DFT results

Calculations on Sc6Ru2Al [Immm, orthorhombic] with r2SCAN yield a colour CIELAB (L*) of 80, a colour CIELAB (a*) of 0.00, a colour CIELAB (b*) of 4 and a colour CIELAB (C*) of 4.
Calculations on Mg4PdAg3 [P4/mmm, tetragonal] with r2SCAN yield a colour CIELAB (L*) of 87, a colour CIELAB (a*) of 1, a colour CIELAB (b*) of -2 and a colour CIELAB (C*) of 3.
With r2SCAN, we obtain for Ba8AgAu2N [Cmmm, orthorhombic] a colour CIELAB (L*) of 73, a colour CIELAB (a*) of 6, a colour CIELAB (b*) of 11 and a colour CIELAB (C*) of 13.
With r2SCAN, we obtain for Sr2Rh2Sn [Fdd2, orthorhombic] a colour CIELAB (L*) of 75, a colour CIELAB (a*) of 1, a colour CIELAB (b*) of 2 and a colour CIELAB (C*) of 2.
With r2SCAN, we obtain for ZrCoPt2 [P4/mmm, tetragonal] a colour CIELAB (L*) of 82, a colour CIELAB (a*) of 2, a colour CIELAB (b*) of 1 and a colour CIELAB (C*) of 2.
With r2SCAN, we obtain for MgNi2Zn2 [P4/mbm, tetragonal] a colour CIELAB (L*) of 80, a colour CIELAB (a*) of 0.00, a colour CIELAB (b*) of 15 and a colour CIELAB (C*) of 15.
With r2SCAN, we obtain for Ta2Rh3Zn [P-3m1, trigonal] a colour CIELAB (L*) of 75, a colour CIELAB (a*) of 3, a colour CIELAB (b*) of -2 and a colour CIELAB (C*) of 4.
Calculations on Y2MgAu4In [P4/mmm, tetragonal] with r2SCAN yield a colour CIELAB (L*) of 85, a colour CIELAB (a*) of 0.00, a colour CIELAB (b*) of 19 and a colour CIELAB (C*) of 19.
With r2SCAN, we obtain for LaNi2SnSb [P4/nmm, tetragonal] a colour CIELAB (L*) of 74, a colour CIELAB (a*) of 0.00, a colour CIELAB (b*) of 9 and a colour CIELAB (C*) of 9.
Calculations on NiBi2 [C2/m, monoclinic] with r2SCAN yield a colour CIELAB (L*) of 81, a colour CIELAB (a*) of 0.00, a colour CIELAB (b*) of 1 and a colour CIELAB (C*) of 1.
Calculations on Sc2RuCu [P4/mmm, tetragonal] with r2SCAN yield a colour CIELAB (L*) of 74, a colour CIELAB (a*) of 0.00, a colour CIELAB (b*) of 2 and a colour CIELAB (C*) of 2.
With r2SCAN, we obtain for Cu4Ge [Imma] a colour CIELAB (L*) of 84, a colour CIELAB (a*) of -1, a colour CIELAB (b*) of 10 and a colour CIELAB (C*) of 10.
Calculations on Sc3Hf [Imm2, orthorhombic] with r2SCAN yield a colour CIELAB (L*) of 79, a colour CIELAB (a*) of 0.00, a colour CIELAB (b*) of -3 and a colour CIELAB (C*) of 3.
Calculations on La2PtCuSn4 [Amm2, orthorhombic] with r2SCAN yield a colour CIELAB (L*) of 77, a colour CIELAB (a*) of 3, a colour CIELAB (b*) of 1 and a colour CIELAB (C*) of 3.
Calculations on FeNi [C2/m, monoclinic] with r2SCAN yield a colour CIELAB (L*) of 82, a colour CIELAB (a*) of 1, a colour CIELAB (b*) of 3 and a colour CIELAB (C*) of 3.
Calculations on Mg3Ru2Ga3 [P-62m] with r2SCAN yield a colour CIELAB (L*) of 76, a colour CIELAB (a*) of 2, a colour CIELAB (b*) of 6 and a colour CIELAB (C*) of 6.